Simulation summary

Decohesion between adjacent (10-10) planes in AlCTi2 (P63/mmc) (MAX-phase structure, a corrugated cut whose sides interlock by 0.88 Å, with Al outermost on both sides) was studied in r2SCAN (remark: this cut was chosen for its relaxed work, and a flat one may break fewer bonds), where its broken-bond density equals 28.6 per nm².
Within r2SCAN, one impact of a neutral 25 eV Ar atom on α-quartz SiO2(0001) with 9.7 geminal silanols per nm², after 9.7 exchanges per nm² of OH for Cl (incident along the normal, aimed at a point 0.1 Å from the highest Si atom, on a line that passes 1.31 Å from Cl 1.5 Å above the top and 0.10 Å from Si at the top, slab at 0 K, at the moment of the greatest force on the projectile) (remark: not checked against measurements; one trajectory, not a mean) is found to have a potential energy V (zero for the slab at rest with the projectile far away) of 7.67 eV.